crystal & space group & case & theory & remark & result \\
\hline
Al(CH3)3 on mono-Br-terminated Si(100)-2×1 (one Br per dimer atom) & - & coverage 0.85 × 10¹⁴ cm⁻², molecular state & r2SCAN+rVV10 & at best metastable, as a reacted form is lower in r2SCAN+rVV10 & adsorption-induced deformation energy of the surface 0.01 eV; E(adsorbate in adsorbed geometry) − E(relaxed free adsorbate) 0.02 eV; adsorbate-slab interaction energy, excluding deformation energies -0.47 eV; nonlocal correlation contribution to the adsorption energy (dispersion) -0.26 eV \\
amorphous InGaZnO4 of low density (5.24 g/cm³) & - & O atom (bonded to 1 In and 2 Ga; 2.62 Å from the defect) at interstitial H (charge -1; as H on metal; nearest metals In at 1.9 Å, In at 2.1 Å, Ga at 3.1 Å, Zn at 3.3 Å and Zn at 3.5 Å) & DFT-r2SCAN & not checked against measurements; a learned potential made the glass; usually not the lowest form at this charge; without the cell's charged background, about 0.2 eV higher per unit of positive charge; with the core hole its sign may differ & initial-state O 1s binding energy relative to the average for oxygen in the defect-free film 0.27 eV; initial-state O 1s core-level binding energy shift relative to the same atom in the defect-free structure -0.21 eV \\
Zr$_{2}$Sb & #139 & geometry optimized at the r²SCAN level & r2SCAN + Boltzmann transport with a constant mean free path & this method missed its lab check; so anisotropic that a polycrystal's value can lie far from the mean & Hall carrier density at 295 K from the absolute value of the average Hall coefficient 2.07 ×10²² cm⁻³; Hall mobility per nm of mean free path at 295 K 1.76 cm²/Vs \\
amorphous In-Zn oxide (In:Zn = 1:3) & - & O atom (neighbours Zn at 2.01 Å (which has 3 O), Zn at 2.07 Å (4 O), Zn at 2.15 Å (4 O), In at 2.16 Å (5 O); 1.75 Å from the defect) at an O vacancy holding one H (charge +1; as H on metal; the missing O was bonded to 1 In and 3 Zn; nearest metals Zn at 1.7 Å, In at 2.1 Å, Zn at 2.2 Å, Zn at 2.5 Å and Zn at 3.1 Å) & HSE06 ΔSCF on r2SCAN geometries & not checked against measurements; a learned potential made the glass; without the cell's charged background, about 0.2 eV higher per unit of positive charge & XPS chemical shift ΔE$_{b}$ of the O 1s level relative to its mean in the defect-free film 0.36 eV \\
zinc blende AlN with Cr on 33.3% of the cation sites & - & stress-free, one quasi-random Al32Cr16N48 cell & DFT-r2SCAN & the same calculation in HSE06 missed its lab check; an electronic state is unsure; a structure has almost no gap, so the k-mesh may be too coarse & theoretical E$_{g}$ (counting any defect levels) 0.1 eV \\
α-quartz silica & - & complex of a Si vacancy defect and an interstitial H atom, charge 0, spin 1/2, about C1 symmetry, nucleus: Si with 4 O at 1.61 to 1.62 Å, 3.11 Å from the atom with the most spin & DD-PBE0 on HSE06 geometries & - & local spin population from Voronoi analysis 0.000 electrons \\
molybdenum (Mo) & #229 & N in an interstitial site at the mixed dislocation with b = (1/2)⟨111⟩ and a 71° angle between line and Burgers vector, b = 1/2⟨111⟩, line direction ⟨111⟩, slip plane (110), defect spacing of 8.1 Å along the line & DFT-PBEsol & - & bulk value of the shortest N bond length 1.93 Å; net charge on the nitrogen atom from Löwdin population analysis, in the bulk -0.64 e \\
the product complex of the gas-phase protolysis MoCp(CO)2(NO) + HI → MoI(CO)2(NO) + CpH & - & singlet & ωB97X-D3(BJ) & - & interatomic distance R(Mo-C) for the bond cleaved during the reaction 2.26 Å; Mo-C MBO (bond broken on reaction) 1.61; interatomic distance R(H-I) for the bond cleaved during the reaction 2.69 Å; H-I MBO (bond broken on reaction) 0.02; Mo-I internuclear distance for the bond formed in going from reactants to products 2.80 Å; Mayer bond order of the Mo–I bond formed in the reaction 0.87 \\
Hdmpd adsorbed on Ru(10-11) & - & Hdmpd: 2,4-dimethyl-1,3-pentadiene & detailed balance with unit sticking on RPBE//rev-vdW-DF2 & the same calculation in rev-vdW-DF2 missed its lab check on binding energies & common logarithm of the desorption rate coefficient k$_{des}$ in s⁻¹ at 200 °C 10.8; common logarithm of the desorption rate coefficient k$_{des}$ in s⁻¹ at 300 °C 12.2; common logarithm of the desorption rate coefficient k$_{des}$ in s⁻¹ at 400 °C 13.3 \\
a free-standing (110) film of 4 cation layers cut from non-polar orthorhombic (Pbcn) ZrO2 & - & indexed on a 5.0 × 5.6 × 5.2 Å cell, bare & r2SCAN+rVV10 & not checked against measurements; the Pbcn crystal isn't quite a minimum; it may have no barrier to the lower form; only metastable & interlayer separation Δz between cation planes 1 and 2 (plane 1 at the surface, two-face average) 3.645 Å; interlayer separation Δz between cation planes 2 and 3 (plane 1 at the surface, two-face average) 3.631 Å \\
amorphous 1:2:1 indium-gallium-zinc oxide & - & O atom (bonded to 2 In, 1 Ga and 1 Zn; 3.00 Å from the defect) at an O vacancy holding two H (charge 0; as two H on metals; the missing O was bonded to 1 Ga and 3 Zn; nearest metals Zn at 1.7 Å, Zn at 1.9 Å, Zn at 1.9 Å, Ga at 2.4 Å and In at 3.5 Å) & LAK on r2SCAN geometries & such values missed their lab check; a learned potential made the glass; includes a lasting rearrangement of the glass & NQCC C_Q for ¹⁷O 2.71 MHz \\
second intermediate in the aqueous cleavage of the Sn-O bond of Sn(OH)3-OSn(OH)2CH3 (a cluster model of a tin-oxo resist) by HF & - & 3 further explicit waters, etchant at 1 mol/L, a path on which the metal first binds the new group; at this point: with the bond whole and a new group other than water on the metal & ωB97M-V/SMD//B3LYP-D4 & - & bond order (Wiberg) of the Sn–O linkage to the departing fragment 0.34; IAO-derived charge of the tin center 1.99 e; IAO partial charge of the leaving oxygen atom -0.85 e; Wiberg bond order (WBO) of the new tin–fluorine bond 0.46 \\
clean Rh(111) & - & O atom (in CO; bonded to C; one of 2 alike) of reacted Mo(CO)6 (split into C4MoO4 (on Rh) and 2 × CO (on Rh)), adsorbed at an areal density of 1.01/nm² & RPBE ΔSCF on r2SCAN+rVV10 geometries & not checked against measurements; other products may be lower & O 1s XPS chemical shift (work function of the adsorbate-free surface added) from O bound to C in gas-phase molybdenum hexacarbonyl -4.30 eV \\
monoclinic hafnium oxide & #14 & interstitial Cu atom, charge +2, spin 1/2, about Ci symmetry, nucleus: Cu with 4 O at 1.90 to 1.91 Å and 2 Hf at 2.55 Å, part of the defect and with the most spin & PBEsol on HSE06 geometries & transition-metal guests' couplings missed their lab check; much of the isotropic part may be the PAW potential's error; the orbital term is left out, and may be large & isotropic ⁶³Cu HFCC -239 MHz \\
reaction H2* → 2 H* on Al/Ni-terminated NiAl(110) precovered with 7.5 Cl per nm² & - & simulation cell of 0.94 nm² in the surface plane & rev-vdW-DF2 & - & d$_{TS}$(H–H) of the breaking bond 1.25 Å; imaginary frequency of the transition state (magnitude, rigid slab) 843 cm-1; net adsorbate charge at the transition state from Bader analysis -0.27 e; ZPE(TS) − ZPE(reactant state) -0.08 eV \\
gaseous MoCpF & - & name: (cyclopentadienyl)fluoromolybdenum & ωB97M-V//ωB97X-D3(BJ) & not checked against measurements & vertical ionization energy 6.82 eV; first adiabatic ionization energy 6.69 eV; vertical electron affinity EA_v 0.45 eV; AEA 0.54 eV; E(neutral) − E(anion) at the anion's equilibrium geometry 0.53 eV \\
first intermediate in the aqueous cleavage of the Si-Si bond of SiH2(SiH3)-SiH3 (a cluster model of silicon) by F⁻ with NH4⁺ & - & 3 further explicit waters, etchant at 1 mol/L, its parts already together, associative path; at this point: adduct & ωB97M-V/SMD//B3LYP-D4 & - & WBI of the Si–Si bond to the leaving group 0.83; IAO-derived charge of the silicon center 0.50 e; IAO partial charge of the leaving silicon atom 0.19 e; Wiberg bond order (WBO) of the new silicon–fluorine bond 0.27 \\
amorphous In-Ga-Zn oxide (In:Ga:Zn = 5:1:6) & - & In atom (neighbours O at 2.15, 2.15, 2.17, 2.20, 2.20 and 2.31 Å; nearest metal In at 3.13 Å; 5.35 Å from the defect) at an O vacancy (charge +1; the missing O was bonded to 1 In and 2 Zn; nearest metals Zn at 1.9 Å, Zn at 1.9 Å, In at 2.3 Å, Zn at 2.8 Å and Zn at 3.1 Å) & HSE06 on r2SCAN geometries & not checked against measurements; a learned potential made the glass; it may ionize in a larger cell; this method's Ga and In couplings were 30 to 70% too small in two measured radicals; the isotropic part lacks core polarization; this form is never the stable one in HSE06 & A$_{iso}$(¹¹⁵In) 100 MHz; principal value of A(¹¹⁵In) with the smallest magnitude 97.0 MHz; A$_{mid}$(¹¹⁵In) (hyperfine principal value of intermediate magnitude) 98.0 MHz; strongest principal hyperfine coupling to the indium-115 nucleus 104 MHz \\
single Cu adatom on a free-standing pristine 1H-WSe$_{2}$ monolayer & - & adsorption geometry, 81-atom sheet under periodic boundary conditions & r2SCAN+rVV10 & - & top filled electronic level, measured from the vacuum level on the side where the atom sits -4.13 eV; ε$_{LUMO}$ relative to E$_{vac}$ on the atom's side -3.69 eV \\
gas-phase reaction SnCl3(OtBu) → SnCl3 + OtBu & - & - & r2SCAN-D4//PBE0-D3(BJ) & not checked against measurements & enthalpy of bond dissociation at 298 K 286.1 kJ mol⁻¹ \\
gaseous InCl3(NH3) & - & name: amminetrichloroindium & CCSD(T)//ωB97X-D3(BJ) & not checked against measurements & vertical ionization energy 11.22 eV; first adiabatic ionization energy 10.26 eV; vertical electron affinity EA_v 0.45 eV; AEA 1.43 eV; E(neutral) − E(anion) at the anion's equilibrium geometry 2.74 eV \\
isolated system of one neutral indium atom and one neutral thallium atom & - & head-on impact, CM-frame energies, lowest electronic state obtained & scalar-relativistic LDA & not checked against measurements; lacks spin-orbit coupling, which matters here & minimum internuclear distance at a collision energy of 1 eV 2.107 Å; minimum internuclear distance at a collision energy of 3 eV 1.991 Å; minimum internuclear distance at a collision energy of 10 eV 1.785 Å; minimum internuclear distance at a collision energy of 30 eV 1.552 Å; minimum internuclear distance at a collision energy of 100 eV 1.279 Å \\
V_O at the 180° (100) DW in polar o-phase Hf$_{0.5}$Zr$_{0.5}$O$_{2}$ (Pca2_1) & - & with the tetragonal pattern reversed and the polar layers in register, cations ordered in planes that alternate along c, charge +2, defect at (0.25, 0.75, 0.25) of the non-polar parent's cell, 3-fold O site, one defect per 51 Å² of wall, wall moving with oxygen crossing the cation plane & LDA on r2SCAN+rVV10 geometries & not checked against measurements & domain-wall motion barrier without the defect, for the same wall area 0.138 eV \\
gaseous CuCl(C2Me2) & - & name: (2-butyne)chlorocopper & binary-encounter-Bethe (BEB) theory on Hartree-Fock orbitals with an ωB97M-V threshold & not checked against measurements; its ionization threshold is unsure; Hartree-Fock's electronic state may differ from DFT's & peak value of the total electron ionisation cross-section Q$_{ion}$ 14.9 Å²; incident electron energy at maximum ionization cross section 84 eV \\
(11$\bar{2}$0) slab in vacuum with 10 cation layers cleaved from bulk wurtzite ZnO (space group P6_3mc) & - & -2% in-plane biaxial strain, unpassivated & r2SCAN+rVV10 & the same calculation in HSE06 missed its lab check; the k-mesh can miss a band edge & mean bulk-based ionization potential (IP) of the top and bottom surfaces 6.17 eV \\
amorphous Al2O3 between TiN(001) electrodes with 5.2 more O per nm² & - & N atom (bonded to 5 Ti at 2.07 to 2.20 Å; in the electrode's outer plane) in a stack & DFT-r2SCAN & one small model of the interface; the stack has a lower, rebuilt form & ground-state atoms-in-molecules (AIM) charge on N -1.68 e \\
clean Co(0001) & - & TiCl4 adsorbed, lateral cell area: 0.84 nm² & optB88-vdW//r2SCAN+rVV10 & not checked against measurements & energy change on adsorption of the intact molecule (negative if bound) -2.33 eV \\
one Fe atom on free-standing monolayer h-BN with a four-atom hole (one B and its three neighbours) & - & - & rev-vdW-DF2 on r2SCAN+rVV10 geometries & the same calculation in r2SCAN+rVV10 missed its lab check & E$_{bind}$ at the most favourable binding site, free-atom reference, positive when bound 2.81 eV; lowest-energy-site energy with respect to an adatom on the pristine monolayer -2.52 eV \\
the gas-phase reaction BiMe3 + H2O → BiMe2(OH) + CH4 & - & - & r2SCAN-D4//PBE0-D3(BJ) & not checked against measurements; the barrier from the reactants' complex may be much higher & Δ‡H (one step, 298 K, from separated reactants) 130.9 kJ mol⁻¹ \\
(321) twin boundary in rutile SnO2 & - & - & DFT-r2SCAN & not checked against measurements & ideal work of separation referenced to relaxed pristine surfaces 2.12 J m-2; perfect-crystal cleavage energy for the planes of the boundary 3.40 J m-2 \\
Nb-substituted 2H-MoS$_{2}$ (P63/mmc, 12.5% of the Mo sublattice, 2.3×10²¹ dopants/cm³) & - & layered crystal in bulk form, neutral dopant superlattice, r2SCAN+rVV10 cell parameters of the undoped host, SOC excluded & HSE06 on r2SCAN+rVV10 geometries & this method missed its lab check; the band is ill-defined at some k-points & hole optical effective mass 0.828 m_0; plasma energy E$_{p}$ without background dielectric screening 1.96 eV \\
Zr6PtSb2 & P-62m & r2SCAN structure & DFT-PBEsol & - & ballistic conductance per unit area across the (0001) plane 0.718 ×10¹⁵ S/m²; ballistic conductance per unit area across the (10$\bar{1}$0) plane 0.225 ×10¹⁵ S/m²; ballistic conductance per unit area across the (11$\bar{2}$0) plane 0.227 ×10¹⁵ S/m²; ballistic conductance per unit area across the (10$\bar{1}$1) plane 0.640 ×10¹⁵ S/m² \\